When Ba2PtGe (Amm2) is calculated with r2SCAN, the interband imaginary permittivity ε″ at 0.5 eV is 21, the interband imaginary permittivity ε″ at 0.75 eV is 18, the interband imaginary permittivity ε″ at 1 eV is 17, the interband imaginary permittivity ε″ at 1.25 eV is 13, the interband imaginary permittivity ε″ at 1.5 eV is 13 and the interband imaginary permittivity ε″ at 2 eV is 8.1. We ran r2SCAN on AuZn12Ga6 (R-3) and found that its N(E_F) with SOC is 0.30 per eV per atom. We ran r2SCAN+rVV10 shifted to the HSE06 gap on Rb3LaSm2Te6 (C2/m) and found that its refractive index extrapolated to infinite wavelength is 2.46, its high-frequency dielectric constant is 6.03, its refractive index at a wavelength of 589 nm is 2.76, its birefringence Δn at long wavelengths is 0.157, its Δn at 589 nm is 0.283 and its absorption threshold for vertical transitions at α = 1 μm⁻¹ is 2.72 eV. We ran r2SCAN on VZnAl2 (I-4m2) and found that its interband imaginary permittivity ε″ at 3 eV is 17 and its interband imaginary permittivity ε″ at 5 eV is 18. When MnNi2Cu (I-4m2) is calculated with r2SCAN, the real part ε_1 of the complex permittivity for 633 nm light is -8.4 and the ε″(633 nm) is 27. When Cs3Pb2PaS6 (C2/m) is calculated with r2SCAN+rVV10, the electric field gradient V_zz at Pb is -1.32 ×10²¹ V/m², the EFG asymmetry parameter η at the Pb site is 0.94, the electric field gradient V_zz at Pa is 11.3 ×10²¹ V/m² and the EFG asymmetry parameter η at the Pa site is 0.23. When BaInSn4 (Immm) is calculated with r2SCAN, the absolute value of eQV_zz/h at the indium nucleus is 97.0 MHz, the highest In NQR frequency is 14.8 MHz, the electric field gradient V_zz at Sn is 9.36 ×10²¹ V/m² and the EFG asymmetry parameter η at the Sn site is 0.83. We ran r2SCAN+rVV10 on C6H11Cd2Cl5N2O3 (P-1) and found that its shear modulus μ is 7.6 GPa, its Young's modulus is 20.0 GPa, its Poisson's ratio is 0.31, its crystallographic density D_x is 2.54 g/cc, its bulk modulus under hydrostatic loading is 16.9 GPa and its elastic anisotropy index Aᵁ is 1.3. We ran r2SCAN on CaTiSeO6 (P-31c) and found that its conduction-band effective mass is 1.20 mₑ. We ran HSE06 on GaI2 (C2/m) and found that its calculated E_g^dir is 2.49 eV, its calculated band gap with SOC is 2.23 eV and its calculated lowest direct energy gap with spin–orbit effects is 2.36 eV. When NiPdGaF6 (C2/c) is calculated with r2SCAN+U, the electron effective mass at 20° from [101] is 2.3 mₑ. We ran r2SCAN on Y3Cu4Ge2Si2 (Immm) and found that its K_0 is 109 GPa. We ran r2SCAN+rVV10 on C2H6KNO4S2 (P21/c) and found that its K 3p orbital occupancy per atom is 6.0, its centroid of the occupied K 3p PDOS (E_VBM = 0) is -11.01 eV, its C 2p orbital occupancy per atom is 3.4, its centroid of the occupied C 2p PDOS (E_VBM = 0) is -4.42 eV, its O 2p orbital occupancy per atom is 4.9 and its centroid of the occupied O 2p PDOS (E_VBM = 0) is -2.74 eV. When AgRuO4F (C2/m) is calculated with r2SCAN, the energy above hull (E_hull) is 90 meV per atom, the E_coh per atom is 3.82 eV atom⁻¹ and the crystallographic density D_x is 4.11 g/cc. When MnPt4Al3 (R-3m) is calculated with r2SCAN, the C11 is 293 GPa, the C12 is 160 GPa, the C13 is 131 GPa, the C33 is 231 GPa, the C44 is 35.7 GPa and the C14 is -33.9 GPa. We ran r2SCAN on Li2Nb4O11 (C2/c) and found that its conduction-band effective mass is 1.40 mₑ.